Simulation summary

Within DFT-PBEsol, Ge3Si12Sn (space group Cm) (+2.4% isotropic strain within the (100) plane) (remark: doubtful: the gap is so narrow that the bands may be crossed or inverted) is found to have a theoretical band gap of 0.08 eV. MoS4W (space group Pm) (+0.5% isotropic strain within the (001) plane) was studied in PBE+D3(BJ), where its hole mass (harmonic mean over directions) equals 0.648 m_e, its energy relative to the unstrained cell equals 0.688 meV/atom and its mean in-plane stress, positive in tension equals 1.433 GPa. Within PET-OMat-S (machine-learned potential), Ti4Al2CN (space group P-3m1) is found to have a volume of 13.6 Å³/atom. Within DFT-PBEsol, YScO3 (space group R32) (remark: without LO-TO splitting) is found to have a highest zone-center phonon frequency of 604 cm-1. MnN2V (space group R-3m) (under uniaxial strain of -1% in the [11-20] direction) was studied in DFT-PBE, where its volume equals 8.7 Å³/atom. Within PET-OMAD-S (machine-learned potential), ScAgSn (space group P-62m) is found to have a formation energy of -0.53 eV/atom. CsMg8Y (space group C2/m) was studied in PET-OMat-S (machine-learned potential), where its bulk modulus equals 19 GPa. Within DFT-PBEsol, GaInN2 (space group P3m1) is found to have a lowest optical phonon at the zone centre (negative if imaginary) of 105.7 cm⁻¹.